First-principles data

According to r2SCAN, HfNb<sub>5</sub>C<sub>4</sub> (C2/m) has a DOS at the Fermi level (SOC included) of 0.37 per eV per atom and a spin-orbit-corrected cohesive energy E<sub>coh</sub> of 7.48 eV per atom.
At the r2SCAN+rVV10 level, CsFeUSe<sub>3</sub> (Cmcm) shows a DOS at the Fermi level (SOC included) of 0.34 per eV per atom.
According to r2SCAN, HfTaMo14 (Cmmm) has a DOS at the Fermi level (SOC included) of 0.49 per eV per atom.
At the r2SCAN+rVV10 level, PdCr2Te4 (Fd-3m) shows a DOS at the Fermi level (SOC included) of 0.42 per eV per atom.
According to r2SCAN, Nb<sub>3</sub>Co<sub>3</sub>Ir<sub>2</sub> (Pmmm) has a DOS at the Fermi level (SOC included) of 0.68 per eV per atom and a spin-orbit-corrected cohesive energy E<sub>coh</sub> of 5.98 eV per atom.
According to r2SCAN, Pt6Cu3Al (P21/m) has a DOS at the Fermi level (SOC included) of 0.58 per eV per atom and a spin-orbit-corrected cohesive energy E<sub>coh</sub> of 4.96 eV per atom.
At the r2SCAN level, Pt3Se2 (R32) shows a DOS at the Fermi level (SOC included) of 0.37 per eV per atom.
At the r2SCAN level, Zr4Pd3Pt (Pm) shows a DOS at the Fermi level (SOC included) of 0.69 per eV per atom.
At the r2SCAN level, Fe<sub>2</sub>SbTe<sub>3</sub> (Pm) shows a DOS at the Fermi level (SOC included) of 0.10 per eV per atom.
According to r2SCAN, Y<sub>3</sub>Ir<sub>2</sub>Pd (P4/mmm) has a DOS at the Fermi level (SOC included) of 0.42 per eV per atom.
At the r2SCAN level, IrZnGe<sub>2</sub> (Cmcm) shows a DOS at the Fermi level (SOC included) of 0.31 per eV per atom.
According to r2SCAN, Rh<sub>3</sub>Sn (P6<sub>3</sub>/mmc) has a DOS at the Fermi level (SOC included) of 0.81 per eV per atom.
According to r2SCAN, ordered Ba<sub>0.5</sub>Sr<sub>0.5</sub>Sn<sub>2</sub> (F-43m) has a DOS at the Fermi level (SOC included) of 0.07 per eV per atom.
According to r2SCAN, Ra2AcIrO6 (R-3) has a DOS at the Fermi level (SOC included) of 0.14 per eV per atom.
At the r2SCAN level, Y<sub>5</sub>PtZn<sub>4</sub> (P4/mmm) shows a DOS at the Fermi level (SOC included) of 0.75 per eV per atom and a spin-orbit-corrected cohesive energy E<sub>coh</sub> of 3.71 eV per atom.
At the r2SCAN level, Zr<sub>10</sub>Ga<sub>3</sub>Bi<sub>3</sub> (P-62m) shows a DOS at the Fermi level (SOC included) of 0.53 per eV per atom.